Simulation summary

Calculations on tetragonal LaCu9Si4 in I4/mcm, no. 140 with DFT (r2SCAN) yield a color coordinate L* of 81, a CIELAB a* (+ red, − green) of 0.00, a CIELAB b* (+ yellow, − blue) of 2 and a CIELAB chroma C* of 3. Calculations on hexagonal LaPd2In in P63/mmc, no. 194 with DFT (r2SCAN) yield a color coordinate L* of 67, a CIELAB a* (+ red, − green) of 13, a CIELAB b* (+ yellow, − blue) of -1 and a CIELAB chroma C* of 13. With DFT (r2SCAN), we obtain for tetragonal MnNi5Te in P4/mmm, no. 123 a color coordinate L* of 84, a CIELAB a* (+ red, − green) of -1, a CIELAB b* (+ yellow, − blue) of 7 and a CIELAB chroma C* of 7. Calculations on TiW in Fd-3m with DFT (r2SCAN) yield a color coordinate L* of 76, a CIELAB a* (+ red, − green) of 2, a CIELAB b* (+ yellow, − blue) of 3 and a CIELAB chroma C* of 3.